Simulation summary

[DFT-PBEsol] Pd5AuInBi [Immm]: alloy formation enthalpy from the I4/mmm parent compounds Pd₅AuIn₂ and Pd₅AuBi₂ = -15.96 meV/atom